Calculated properties

crystal & symmetry & case & functional & result \\
\hline
hexagonal Ru & P6_3/mmc & Mg-O pair (Mg on Ru's site and interstitial O), 96-site cell, d_pair = 3.91 Å, 1 host neighbor in common, CN(O–Ru) = 4 & r2SCAN & change in total relaxation volume on association of the two defects -0.4 Å3; maximum displacement d_max of the host atoms 0.37 Å; Bader charge on Mg 1.53 e; shortest Mg-Ru interatomic distance 2.57 Å; off-centre shift of magnesium relative to its lattice site 0.06 Å; Bader charge on O -0.96 e \\
tetragonal CuAl2 & I4/mcm & Ti-N pair (Ti on Al's site and interstitial N), θ structure, 96-site cell, d = 1.92 Å, 1 host atom neighbouring both, N with 3 Al neighbours & r2SCAN & change in total relaxation volume on association of the two defects 1.4 Å3; maximum displacement d_max of the host atoms 0.20 Å; Bader charge on Ti 1.42 e; shortest Ti-Cu interatomic distance 2.62 Å; off-centre shift of titanium relative to its lattice site 0.05 Å; Bader charge on N -2.21 e \\
cubic W & Im-3m & C-O pair (interstitial C and interstitial O), supercell of 108 sites, d(C–O) = 2.51 Å, 2 host neighbors in common, CN(C–W) = 6, CN(O–W) = 4 & r2SCAN & change in total relaxation volume on association of the two defects -0.2 Å3; maximum displacement d_max of the host atoms 0.35 Å; Bader charge on C -1.60 e; shortest C-W interatomic distance 1.94 Å; Bader charge on O -1.27 e; shortest O-W interatomic distance 1.95 Å \\
cubic Cu & Fm-3m & Mn-O pair (Mn on Cu's site and interstitial O), 108-site cell, d_pair = 4.07 Å, 1 host neighbor in common, CN(O–Cu) = 6 & r2SCAN & change in total relaxation volume on association of the two defects -0.2 Å3; maximum displacement d_max of the host atoms 0.20 Å; Bader charge on Mn 0.72 e; shortest Mn-Cu interatomic distance 2.48 Å; off-centre shift of manganese relative to its lattice site 0.04 Å; Bader charge on O -1.14 e \\
cubic NiAl & Pm-3m & Si-O pair (Si on Al's site and O off-centre on a vacant Ni site), CsCl prototype, 108 sites in the supercell, d = 3.79 Å, site distance 4.75 Å, common host neighbours: 1, 4 Al + 1 Ni around O & r2SCAN & change in total relaxation volume on association of the two defects 0.2 Å3; maximum displacement d_max of the host atoms 0.36 Å; Bader charge on Si 0.24 e; shortest Si-Ni interatomic distance 2.27 Å; off-centre shift of silicon relative to its lattice site 0.08 Å; Bader charge on O -1.72 e \\
Mo & Im-3m & Ni-O pair (Ni on Mo's site and interstitial O), 108-site supercell, 1.95 Å apart, sharing no host neighbours, O beside 5 Mo & r2SCAN & change in total relaxation volume on association of the two defects -2.4 Å3; maximum displacement d_max of the host atoms 0.26 Å; Bader charge on Ni -0.30 e; shortest Ni-Mo interatomic distance 2.49 Å; off-centre shift of nickel relative to its lattice site 0.53 Å; Bader charge on O -1.24 e \\
orthorhombic NiSi & Pnma & N-N pair (N off-centre on a vacant Ni site), MnP structure type, 96-site cell, pair separation 2.60 Å (site separation 2.65 Å), no common host neighbour, one N with 3 Si neighbours, the other N with 3 Si and 1 Ni neighbours & r2SCAN & change in total relaxation volume on association of the two defects -3.4 Å3; maximum displacement d_max of the host atoms 0.60 Å; q_Bader(N), lower of 2 distinct values -2.26 e; Bader charge on N (higher of 2 distinct values) -2.18 e; shorter of the 2 distinct N–Si nearest-neighbour distances 1.77 Å; minimum N–Si separation (largest of its 2 different values) 1.79 Å \\
cubic RuAl & Pm-3m & Ti-N pair (Ti on Al's site and interstitial N), CsCl-type structure, 108-site supercell, separation 3.41 Å, 2 shared host neighbours, N with 2 Al and 4 Ru neighbours & r2SCAN & change in total relaxation volume on association of the two defects 0.0 Å3; maximum displacement d_max of the host atoms 0.34 Å; Bader charge on Ti 1.46 e; shortest Ti-Ru interatomic distance 2.57 Å; off-centre shift of titanium relative to its lattice site 0.06 Å; Bader charge on N -1.69 e \\